Simulation summary

[PBE+D3(BJ)] trigonal ordered In0.25Ga0.75Te0.5Se0.5 (space group P3m1, trigonal), at 4 GPa: volume change = -9.674 %
[DFT-PBE] LaYAl2O6 (space group R32) (remark: doubtful): directional harmonic mean hole mass ⟨1/mh*⟩⁻¹ = 0.989 mₑ